Simulation summary

crystal	space group	case	theory	distance between B and its nearest neighbor O in the +3 charge state [Å]	distance of the B atom from the lattice site, charge +3 [Å]	distance between B and its nearest neighbor O in the +2 charge state [Å]	distance of the B atom from the lattice site, charge +2 [Å]	distance between B and its nearest neighbor O in the 0 charge state [Å]	distance of the B atom from the lattice site, charge 0 [Å]
Zn$_2$SnO$_4$	P4$_1$22	substitutional B on the Sn site ($\mathrm{B_{Sn}}$)	DD-RSH-CAM	1.36	1.26	1.45	0.74	1.37	1.10